r²SCAN+rVV10 predicts that a surface O atom (bonded to 4 Hf; 2.2 Å below the surface's top heavy atom) of clean amorphous HfO2 (remark: one small patch, and a learned potential made the glass) has a minimum O–Hf bond length of 2.16 Å and a distance from O to its farthest bonded Hf neighbor of 2.32 Å.